Compound; Symmetry; Method; Result
monoclinic AlFr3Ge2O7; C2/c; r2SCAN; "⟨q_Bader⟩(Fr) 0.88 e; ⟨q_Bader⟩(Al) 2.56 e; ⟨q_Bader⟩(Ge) 2.43 e; ⟨q_Bader⟩(O) -1.44 e"
cubic CoFeV6; Pm-3; r2SCAN; "plasma frequency 3.22 eV; rms Fermi velocity ⟨v_F²⟩^(1/2) 2.79 ×10⁵ m/s; product of resistivity and mean free path 13.8 ×10⁻¹⁶ Ω m²"